DFT results

scandium trialuminide in Pm-3m, vacancy-mediated migration of La, on Al's site, paired with a vacancy of Al, rich limits set by the pure elements or spontaneous vacancies, ignoring other compounds | r²SCAN (remark: this method missed its lab check; diffusion in real samples may be far faster) | Q with thermal equilibrium vacancies (Al-rich limit) 2.27 eV | Q with thermal equilibrium vacancies (Sc-rich limit) 1.62 eV